DFT results

Q: What does r²SCAN give for Ni5As (C2/m, No. 12)?
A: The states at the Fermi level is 0.99 per eV per atom.

Q: What does r2SCAN shifted to the HSE06 gap give for AuInCr4S8 (F-43m)?
A: The direct absorption at 589 nm is 3.1 per μm and the efficiency of an ideal solar cell 0.5 μm thick by direct absorption is 24.0 %.

Task: estimate the r2SCAN+rVV10 result for Sb(TeO3)Cl (Pnma, No. 62).
Answer: electrons per atom (filled shells, Sb 5s) 1.6, band centre from the valence band top (filled shells, Sb 5s) -5.60 eV, electrons per atom (filled shells, Sb 5p) 1.5, band centre from the valence band top (filled shells, Sb 5p) -3.39 eV, electrons per atom (filled shells, Te 5s) 1.4 and band centre from the valence band top (filled shells, Te 5s) -8.42 eV

Q: What does r²SCAN give for CeCdAsN (P4/nmm, No. 129)?
A: The field gradient Vzz (N) is 0.58 ×10²¹ V/m², the field gradient's asymmetry (N) is 0.00, the quadrupole coupling size (N) is 0.286 MHz and the highest NQR line (N) is 0.214 MHz.

Task: estimate the r²SCAN result for SrAgIn3 (I4mm, No. 107).
Answer: wavelength (dip in reflectance) 540 nm and reflectance (dip in reflectance) 56 %

Q: What does HSE give for Rb3Sc(PO4)2 (P-3m1)?
A: The calculated band gap is 6.2 eV.

Task: estimate the r2SCAN+rVV10 result for BiHgSbS4 (C2/m, No. 12).
Answer: mean Bader charge (Bi) 1.35 e, mean Bader charge (Hg) 0.58 e, mean Bader charge (Sb) 1.30 e and mean Bader charge (S) -0.81 e

Q: What does r2SCAN+rVV10 give for CuAlAt4 (I-4, No. 82)?
A: The electrons per atom (filled shells, Cu 3d) is 9.9, the band centre from the valence band top (filled shells, Cu 3d) is -1.01 eV, the electrons per atom (filled shells, Al 3p) is 1.8, the band centre from the valence band top (filled shells, Al 3p) is -5.38 eV, the electrons per atom (filled shells, At 6p) is 5.2 and the band centre from the valence band top (filled shells, At 6p) is -2.39 eV.

Q: What does r2SCAN+rVV10 give for AgSb4 (P21/c)?
A: The interband ε2 (3 eV) is 20 and the interband ε2 (5 eV) is 6.3.

Task: estimate the r²SCAN result for MnPd4Pt2 (P1, No. 1).
Answer: states at the Fermi level per eV per atom of its element (Mn 3d) 0.21, states at the Fermi level per eV per atom of its element (Pd 4d) 1.25 and states at the Fermi level per eV per atom of its element (Pt 5d) 1.53

Q: What does r²SCAN give for MgIn6Bi (C2/m, No. 12)?
A: The nearest neighbours (In–In) is 2.95 Å, the nearest neighbours (Mg–In) is 2.96 Å and the nearest neighbours (In–Bi) is 3.03 Å.

Task: estimate the r²SCAN result for NdMn2 (Ama2, No. 40).
Answer: mean Bader charge (Nd) 1.04 e and mean Bader charge (Mn) -0.52 e